According to HSE06, CaFeO3 in Pnma has a theoretical band gap of 0.00 eV.
According to HSE06, the (100) surface of BeZn3S4 in I-42m (10.5 Å film) has a theoretical band gap of 2.34 eV.
At the HISS level, a (10-10) slab of Sr2Au3Ga6 in P-62m, No. 189 (13.6 Å film) shows a theoretical band gap of 0.00 eV.
According to r2SCAN, a (101) slab of ZrTa2Al4 in I4/mmm, No. 139 (4.2 Å film) has a theoretical band gap of 0.00 eV.